Simulation summary

ZnSnO2 (P21/m, no. 11) / rev-vdW-DF2 / hole effective mass (harmonic mean over directions): 1.386 m_0
TiSi2O6 (C2, no. 5), uniaxially strained by +2% along [010] / GGA-PBEsol / hole effective mass (harmonic mean over directions): 2.675 m_0 / elastic strain energy: 0.409 meV/atom / uniaxial stress (tension positive): 0.905 GPa
Ga3P2As (Cc), -3% biaxial strain in the (001) plane / GGA-PBEsol / hole effective mass (harmonic mean over directions): 0.191 m_0 / elastic strain energy: 23.63 meV/atom / average in-plane stress (σ_xx + σ_yy)/2 (tensile > 0): -6.170 GPa
LuGa3O6 (Cm, no. 8) / r²SCAN (remark: doubtful) / hole effective mass (harmonic mean over directions): 1.662 m_0